Simulation summary

V2WO6 (space group P4_2/mnm, tetragonal) was studied in r2SCAN+U, where its magnitude of the V spin magnetic moment with spin-orbit coupling equals 1.51 μ_B.
Sr2LaIrO6 (space group P21/c) was studied in r2SCAN, where its magnitude of the Ir spin magnetic moment with spin-orbit coupling equals 0.76 μ_B and its total spin magnetic moment with spin-orbit coupling equals 1.74 μB per formula unit.
CoUO4 (space group Imma) was studied in r2SCAN+U, where its magnitude of the Co spin magnetic moment with spin-orbit coupling equals 2.56 μ_B.
FeSn2 (space group I4/mcm, tetragonal) was studied in r2SCAN, where its magnitude of the Fe spin magnetic moment with spin-orbit coupling equals 2.50 μ_B.
FeIr3 (space group Pm-3m, cubic) was studied in r2SCAN, where its magnitude of the Fe spin magnetic moment with spin-orbit coupling equals 3.18 μ_B.
FeSnRuO6 (space group P4_2nm, tetragonal) was studied in r2SCAN+U, where its magnitude of the Fe spin magnetic moment with spin-orbit coupling equals 3.97 μ_B, its magnitude of the Ru spin magnetic moment with spin-orbit coupling equals 1.53 μ_B and its total spin magnetic moment with spin-orbit coupling equals 2.01 μB per formula unit.
Within r2SCAN+U, YCoW2O8 (space group P2, monoclinic) is found to have a magnitude of the Co spin magnetic moment with spin-orbit coupling of 2.56 μ_B.
Within r2SCAN, Sr2MgIrO6 (space group Fm-3m) is found to have a magnitude of the Ir spin magnetic moment with spin-orbit coupling of 1.03 μ_B and a magnitude of the O spin magnetic moment with spin-orbit coupling of 0.15 μ_B.